Simulation summary

Ag impurity at the Sigma 11 (332) symmetric tilt boundary about [1-10] in fcc Cu, solute replacing Cu at 3.6 Å from the GB plane, coverage of 1 atom per 1.20 nm² by r²SCAN (remark: this method missed its lab check) -> E_seg relative to a substitutional site in bulk Cu (negative if bound) -0.24 eV